Calculated properties

* fcc Cu, -2.25% biaxial strain in the (001) plane: PBE near-Fermi-level density of states (DOS, window half-width ≈ 0.2 eV) 0.301 states/eV per atom, ⟨vF⟩ 10.95 10⁵ m/s, unscreened plasma energy averaged over polarisation directions 8.984 eV, basal-plane Drude plasma energy ħω_p 8.965 eV, Drude plasma energy ħω_p along the c axis 9.022 eV, ⟨ρλ⟩ (orientational average) 6.691 10⁻¹⁶ Ω m²; vs measured: unstrained Cu (Fm-3m): plasma energy = 8.7 eV (Drude fit with constant interband permittivity), plasma energy = 9.3 eV (bulk)
* InTi3Ge [#221]: PBEsol formation enthalpy 0.1 eV atom⁻¹